At the PET-OMAD-S (machine-learned potential) level, a 2D sheet of MoSeTe (uniaxially strained by -3% along a shortest lattice vector) shows a strain energy per atom of 9.269 meV per atom and an in-plane uniaxial stress (+ tensile, − compressive) of -3.035 N/m.
At the PBE+D3(BJ) level, Ba4MgZnAs4 [I222] (-2.25% biaxial strain in the (001) plane) shows a theoretical lowest direct band-gap energy E_dir of 0.720 eV.